DFT results

Y2Ni2Sn (P4/mbm) was studied in SevenNet-l3i5 (machine-learned potential), where its min. optical phonon freq. at Γ (imag. as negative) equals 56.82 1/cm.
Within PBEsol, Mg2Zr2Ti (I4/mmm) is found to have an elastic tensor component C33 of 98.88 GPa, an elastic tensor component C44 of 50.92 GPa, a Hill-averaged Poisson ratio of 0.269, a polycrystalline longitudinal sound velocity of 5.168 km s⁻¹, a polycrystalline shear wave velocity of 2.906 km s⁻¹ and a Debye temperature ΘD from the average sound velocity of 348.2 K.
Within PET-OMAD-S+D3(BJ) (machine-learned potential), KNa2Au3As2 (R-3m) is found to have a volume per atom of 22 Å³ per atom.
ordered WSe₁.₅Te₀.₅ (P2/m) was studied in sX-LDA, where its calculated bandgap energy equals 1.0 eV.
Within HSE06, Mg-site Ni in cubic dimagnesium germanide (1 in 32) (remark: doubtful) is found to have a calculated energy gap between occupied and unoccupied states of 0.089 eV and a total magnetic moment per cell of 2 μ_B.
Cu7In (Fm-3m) was studied in HSE03, where its average DOS within approximately ±0.4 eV of the Fermi level equals 0.196 states/eV per atom.
Within PBEsol, the neutral Y self-interstitial in Y₈SbAs₃Te₄ (R3̄m) (32-atom cell, from the pure elements) is found to have a defect formation energy of 4.5 eV.
Within LDA, a neutral As interstitial in Sr2AsCl (R-3m) (28-atom cell) is found to have a total magnetic moment per cell of 1 μ_B and a largest atomic spin magnetic moment of 0.330 μ_B.
A neutral Te-on-Zn antisite in Cd₃ZnSe₂Te₂ (Amm2) (32-atom cell, from the pure elements) was studied in LDA (remark: doubtful: it includes the strain energy of another functional's geometry), where its defect formation energy equals 2.2 eV.
Mo-site Sc in MoN (molybdenum mononitride) (P3m1) (1 in 18) was studied in PBEsol, where its substitution energy E_sub equals -3.4 eV.
Within LDA, BaSrPBr (R3m) (remark: doubtful) is found to have a hole effective mass mh* harmonically averaged over directions of 1.500 m₀.
Cd₂TaNbO₇ (Cm) was studied in PBEsol (remark: doubtful), where its hole effective mass mh* harmonically averaged over directions equals 1.665 m₀.
Ga-site In in Mn₃Ga (P2₁/m) (1 in 8) was studied in MACE-MPA-0 (machine-learned potential) (remark: doubtful), where its substitution energy E_sub equals 1.3 eV.
a (101̄0)-oriented Li₃TbBi₂ surface (P3̄m1) (8.0 Å film) was studied in PBEsol, where its surface energy γ equals 0.9 J m⁻².
A (010) film of Ru2CuAl3 (about 12 Å thick ({110} on the underlying cubic axes), with Ir for the outermost Ru) was studied in HISS, where its calculated bandgap energy equals 0.0 eV.
A neutral Ga-site vacancy (site 4 of 4) in In₄Ga₄SSe₇ (P1) (32-atom cell, from the pure elements) was studied in LDA (remark: doubtful: it includes the strain energy of another functional's geometry), where its defect formation energy equals 2.4 eV.
Nb₃Mo₄ (R3̄) was studied in SCAN+rVV10 (remark: doubtful: it includes the strain energy of another functional's geometry), where its ΔHf equals -0.1 eV per atom.
SrCaNiZn (R3m) was studied in MS0 (remark: doubtful), where its mean magnitude of the group velocity on the Fermi surface equals 4.392 10⁵ m/s.
a (010)-oriented Ti₇Nb₃ surface (C2/m) (9.2 Å film) was studied in r2SCAN, where its E_vac − EF equals 4.5 eV.
A neutral P-site vacancy (site 3 of 6) in ordered Ta₀.₃₇₅Nb₀.₆₂₅P (Amm2) (32-atom cell, from the pure elements) was studied in rev-vdW-DF2 (remark: doubtful: it includes the strain energy of another functional's geometry), where its defect formation energy equals 4.3 eV.
Ti-site Cd in TiRuO₃ (P2₁/m) (1 in 8) was studied in r2SCAN (remark: doubtful: the run may have ended in a false, metastable or unconverged electronic or spin state), where its total magnetic moment per cell equals 0.000 μ_B and its largest atomic spin magnetic moment equals 0.603 μ_B.
A neutral Ta-on-W antisite in HfTaW2Si2 (Fmm2) (36-atom cell, from the pure elements) was studied in PBEsol, where its defect formation energy equals -0.7 eV.
A (100) film of BaPdGe3 (about 9 Å thick, with Ni for the outermost Pd) was studied in PBEsol (remark: doubtful), where its average DOS within approximately ±0.2 eV of the Fermi level equals 0.470 states/eV per atom.
A neutral V-on-W antisite in Ta2V3W (R-3m) (24-atom cell) was studied in HSE06, where its average DOS within approximately ±0.4 eV of the Fermi level equals 0.711 states/eV per atom.